First-principles data

Ta2NbN3 (R32, no. 155)
functional: PBEsol
remark: doubtful: it includes the strain energy of another functional's geometry
enthalpy of mixing ΔH_mix from the P-6m2 end members TaN and NbN: -2.747 meV atom⁻¹